DFT results

At the DFT-r2SCAN level, the Ni_i defect in body-centered tetragonal niobium(IV) oxide in I4_1/a (remark: this charge state isn't settled) shows a distance from the Ni atom to its nearest neighbour, O (charge +6) of 1.86 Å, a distance from the Ni atom to its nearest neighbour, O (charge +3) of 1.85 Å, a distance from the Ni atom to its nearest neighbour, O (charge +2) of 1.84 Å and a distance from the Ni atom to its nearest neighbour, O (charge 0) of 1.83 Å.
At the DD-RSH-CAM level, a nickel-on-dysprosium substitution in cubic Dy2O3 in Ia-3 (site 8a, first coordination shell 6 × O, average site–O distance 2.28 Å) (remark: this charge state isn't settled) shows a distance from the Ni atom to its nearest neighbour, O (charge +3) of 1.97 Å, a displacement of the Ni atom from the lattice site (charge +3) of 0.38 Å, a distance from the Ni atom to its nearest neighbour, O (charge +2) of 2.06 Å and a displacement of the Ni atom from the lattice site (charge +2) of 0.18 Å.
According to DFT-HSE06, the Ni_i defect in cubic ceric oxide (remark: this charge state isn't settled) has a distance from the Ni atom to its nearest neighbour, O (charge +6) of 1.85 Å, a distance from the Ni atom to its nearest neighbour, O (charge +5) of 1.88 Å, a distance from the Ni atom to its nearest neighbour, O (charge +2) of 2.15 Å, a distance from the Ni atom to its nearest neighbour, O (charge +1) of 2.04 Å and a distance from the Ni atom to its nearest neighbour, O (charge 0) of 2.08 Å.